DFT results

## MgY2Se3 (I4/mmm), (100) surface, 7.9 Å film
HSE12s results
remark: doubtful: it includes the strain energy of another functional's geometry
surface energy per unit area: 0.91 J m-2

## ZrCu$_{2}$Si$_{2}$(100) (I4/mmm, tetragonal), 9.3 Å film
r2SCAN+SOC results
remark: doubtful: it includes the strain energy of another functional's geometry
surface energy per unit area: 1.85 J m-2